Computed values

At the r²SCAN level, C on the O site paired with C on the O site in β-Ga2O3 (#12) (-2 charge state, on the oxygen site with 3 gallium neighbors between 1.84 and 1.94 Å) (remark: such values missed their lab check) shows an initial-state chemical shift of the O 1s binding energy with respect to the defect-free host, averaged over 4 atoms located 2.8 Å from the center of the defect of -1.29 eV and an initial-state chemical shift of the O 1s binding energy with respect to the defect-free host, averaged over 4 atoms located 3.4 Å from the center of the defect of -0.89 eV. At the GGA-PBEsol level, wurtzite AlN:Ge with 12.5% cation-site substitution and 4.17% of cation sites vacant for charge compensation (relaxed lattice parameters and positions (zero stress), one Al40Ge6N48 SQS, no configurational averaging) (remark: the same calculation in r2SCAN+rVV10 missed its lab check) shows an ε∞,⊥ of 4.72 and an extraordinary component of the high-frequency dielectric tensor, E ∥ c of 4.93.